Simulation summary

| crystal | symmetry | system | functional | remark | result | experimental value |
|---|---|---|---|---|---|---|
| GaB<sub>2</sub>N<sub>3</sub> | P3m1 | - | MS2 | doubtful: it includes the strain energy of another functional's geometry | formation energy -0.53 eV per atom | - |
| Pb<sub>3</sub>C<sub>2</sub>Ge | P3m1 | - | PBE+SOC | - | density of states within about 0.2 eV of the Fermi level 0.227 states/eV per atom | - |
| BaSnPCl | R3m | - | PET-OMat-S (machine-learned potential) | - | bulk modulus 12 GPa | - |
| CaH<sub>4</sub>ZnO<sub>4</sub> | - | 2D sheet, -1% in-plane biaxial strain | HSE06@PBE | - | calculated band gap 4.69 eV | - |
| W4SeTe7 | P3m1 | - | PBE0@PBE | - | calculated smallest direct gap 1.831 eV | - |
| TiSn3S6Se2 | Cm | - | PET-MAD-S 1.6+D3(BJ) (machine-learned potential) | - | volume 23.1 Å³ per atom | - |
| tetragonal PbTiO<sub>3</sub> | P4mm | -2% biaxial strain parallel to (001) | GW (G0W0@LDA) | - | calculated band gap 3.56 eV | - |
| La<sub>5</sub>Sb<sub>3</sub> | P6<sub>3</sub>/mcm | - | r²SCAN | - | density 6.630 g/cm³; mean distance to the nearest neighbour 3.259 Å; lattice constant a 9.575 Å; lattice constant c 6.686 Å; mean distance from the Sb site to its 11 nearest neighbours 3.526 Å | a = 9.42, c = 6.62 Å (D8_8) |
| Sn<sub>3</sub>GeO<sub>8</sub> | Pmmm | (001)-plane biaxial strain: -1.5%, cell clamped out of plane | HSE06@PBE | - | calculated band gap 2.95 eV | - |
| Ag2Au7Sn3 | P3m1 | - | PBE+D3(BJ) | doubtful: it includes the strain energy of another functional's geometry | formation energy -0.07 eV per atom | - |
| K<sub>3</sub>BaSe<sub>2</sub>I | P4/mmm | - | GGA-PBEsol | doubtful | hole mass (harmonic mean over directions) 0.544 m_e | - |
| Sn<sub>2</sub>GeSiO<sub>8</sub> | Cmm2 | -1.5% biaxial strain parallel to (010) | MACE-MPA-0 (machine-learned potential) | without LO-TO splitting | highest zone-center phonon 844 cm⁻¹ | - |